DFT results

We ran DFT (LDA) on a substitutional lanthanum impurity at the yttrium site in MnY2S4 [I4_1/amd] (1 in 8) and found that its net spin moment of the cell is 20 μB and its largest spin moment on one atom is 4.677 μB.
We ran hybrid DFT (HSE06) on the (110) surface of CrCo5Ga4 [P4/mmm] (8.0 Å film) and found that its density of states within about 0.2 eV of the Fermi level is 0.219 states/eV per atom, its spin polarisation near the Fermi level is 19.33 % and its largest spin moment on one atom is 2.966 μB.
We ran DFT-PBEsol on a film, in (10-10) orientation, of In6MgCa2 (about 11 Å thick (on the ordered crystal's own axes)) and found that its lattice constant a is 6.375 Å, its lattice constant b is 6.596 Å, its mean distance to the nearest neighbour is 3.019 Å and its height between the outermost atoms is 9.594 Å.
We ran hybrid DFT (HSE06) on a neutral silicon antisite on the tellurium site in a sheet of silicon telluride (Si2Te3) (30-atom cell) and found that its density of states within about 0.4 eV of the Fermi level is 0.244 states/eV per atom.
When a neutral copper monovacancy (site 2 of 4) in In3Cu8Ag [Cm] (36-atom cell, from the pure elements) is calculated with hybrid DFT (HSE06) (remark: doubtful: it includes the strain energy of another functional's geometry), the formation energy is 0.85 eV.
When RhRbCs3O4 [Cm] is calculated with MACE-MPA-0 (machine-learned potential), the transverse speed of sound in a polycrystal is 1.344 km/s and the elastic Debye temperature is 153.4 K.
When a neutral arsenic monovacancy in La6As2P3S [C2/m] (36-atom cell) is calculated with rMS-RPBEl, the density of states within about 0.4 eV of the Fermi level is 0.348 states/eV per atom.
We ran hybrid DFT (HSE06) on a substitutional lutetium atom (12-fold site) in beta-tungsten (1 in 32) (remark: doubtful) and found that its substitution energy is 3.21 eV.
When a neutral nickel monovacancy (site 2 of 4) in Ni9Fe2Ta [P4/mmm] (48-atom cell, from the pure elements) is calculated with DFT (r2SCAN), the formation energy is 1.70 eV.
As measured, undoped ZnSe (phase not stated) has a band gap of 2.7 eV (300 K, direct; zincblende and wurtzite not distinguished). When Sb substituting for Se in ZnSe [P42/mnm] (1 in 16) is calculated with hybrid DFT (HSE06), the computed widest gap near the Fermi level is 1.782 eV and the computed gap between filled and empty levels is 0.000 eV.
When a neutral palladium monovacancy in Zn4Pd2Y [P4_2/mnm] (28-atom cell) is calculated with SOGGA, the density of states within about 0.4 eV of the Fermi level is 0.397 states/eV per atom.
When a neutral Cu interstitial in CrF5 [C2/c] (36-atom cell) is calculated with hybrid DFT (HSE06) (remark: doubtful), the computed widest gap near the Fermi level is 0.485 eV.
When Ag2AuMg3(110) surface [P4/mmm] (9.3 Å film) is calculated with mBEEF (remark: doubtful: it includes the strain energy of another functional's geometry), the surface energy is 0.88 J/m².
We ran HISS on a sheet of ZrTeS4 and found that its computed widest gap near the Fermi level is 1.911 eV and its computed gap between filled and empty levels is 1.911 eV.
When the (001) surface of Ba5Sb4 [Cmce] (13.5 Å film) is calculated with DFT (LDA), the ionization energy is 2.16 eV.
When Al5NiTi [Cm] is calculated with hybrid DFT (HSE06), the volume is 15.3 Å³ per atom.
We ran MACE-MPA-0 (machine-learned potential) on MgHfZn [P4/nmm] (remark: doubtful: it relaxed to a cell whose proportions differ from the given one's by over 8%) and found that its formation energy is -0.13 eV per atom.
When AlInSc2N4(110) surface [P4mm] (8.9 Å film) is calculated with hybrid DFT (HSE06), the surface energy is 0.92 J/m².
We ran r2SCAN+SOC on SnPt7Al4 [Cm] (middle pair) and found that its density of states within about 0.4 eV of the Fermi level is 0.311 states/eV per atom.
We ran rev-vdW-DF2 on PtPdSe3S [Cm] and found that its volume is 21.8 Å³ per atom.
We ran PET-OMAD-S (machine-learned potential) on SnIn4Te5 [I4/mmm] and found that its formation energy is -0.29 eV per atom.
When a substitutional antimony impurity at the germanium site in Ti3Zr3Ge2Si [P31m] (1 in 12) is calculated with DFT (r2SCAN), the lattice constant a is 7.058 Å, the lattice constant c is 3.772 Å, the mean distance from the doped site to its 9 nearest neighbours is 2.879 Å and the change in volume per atom is 0.757 %.
We ran hybrid DFT (HSE06) on Pb substituting for Sc (site 2 of 3) in Sc5GaN6 [C2/m] (1 in 15) and found that its computed widest gap near the Fermi level is 1.719 eV and its computed gap between filled and empty levels is 0.000 eV.
We ran SevenNet-l3i5 (machine-learned potential) on Ni6PdCo2 [C2/m] and found that its volume is 11.4 Å³ per atom.